First-principles data

Task: estimate the RPBE//rev-vdW-DF2 result for BBB adsorbed on the Ir(211) surface (remark: the same calculation in rev-vdW-DF2 missed its lab check).
Answer: energy of formation from BH3(g) and H2(g) -3.74 eV

Q: What does HSE06 (relaxed in HSE06) give for N on O's site in amorphous In2O3 (at an O site originally bonded to In at 2.15 Å, In at 2.17 Å, In at 2.20 Å, In at 2.33 Å, Fermi level at the conduction band minimum, against ½N2 and ½O2) (remark: a learned potential made the glass; not checked against measurements, and a related check on crystals missed; one site in one model)?
A: The charged-state formation energy (q = +1) is 5.24 eV, the charged-state formation energy (q = 0) is 4.59 eV and the charged-state formation energy (q = -1) is 4.04 eV.

Task: estimate the DD-PBE0 result for an interstitial O2 molecule in a-InGaZnO of composition In:Ga:Zn = 2:1:2 (at a site beside a void where it rests at charge 0 as a triplet O2 molecule, with O bonded to Zn at 2.36 Å, and O bonded to no metal, Fermi level at the conduction band minimum, against O2 gas) (remark: a learned potential made the glass; not checked against measurements, and a related check on crystals missed; without dispersion; one site in one model).
Answer: charged-state formation energy (q = 0) 1.37 eV, charged-state formation energy (q = -1) 0.64 eV and charged-state formation energy (q = -2) 0.09 eV

Task: estimate the HSE06 (relaxed in HSE06) result for N on O's site in amorphous Ga-Zn oxide (Ga:Zn = 5:1) (at an O site originally bonded to Ga at 1.83 Å, Ga at 1.86 Å, Ga at 1.93 Å, Fermi level at the conduction band minimum, against ½N2 and ½O2) (remark: a learned potential made the glass; not checked against measurements, and a related check on crystals missed; one site in one model).
Answer: charged-state formation energy (q = +1) 5.97 eV and charged-state formation energy (q = 0) 4.34 eV